{"compound": "chlorinated monoclinic HfO2(-111) surface with 2.3 terminal and 6.9 bridging Cl atoms per nm²", "system": "reaction Cl* + MoO2Cl2 → MoO2Cl3* (bound by one of its O in the place of that Cl), 1.31 nm² cell, gas at 10 Pa", "method": "transition-state theory on rev-vdW-DF2//r²SCAN+rVV10", "remark": "this method missed its lab check on sticking probabilities; includes the strain of a crowded layer", "Arrhenius activation energy of the reaction from the adsorbed state (250 °C) [eV]": 0.65, "log10 of the rate constant of the reaction from the adsorbed state in s⁻¹ (250 °C)": 5.1, "log10 of the reverse rate constant in s⁻¹ (250 °C)": 6.3, "log10 of the forward rate per site in s⁻¹, ignoring the reverse reaction (250 °C)": -4.6}